First-principles data

| compound | symmetry | system | functional | remark | result |
|---|---|---|---|---|---|
| Au₅SiSb | P4/mmm, no. 123 | neutral N interstitial defect, 28-atom host supercell, chemical potentials taken from the elemental phases | PBEsol | - | formation energy E_f 2.32 eV |
| V₂AgO₆(100) surface | P1̄, no. 2 | 10.4 Å thin film | r2SCAN | doubtful | E_vac − E_CBM 6.63 eV |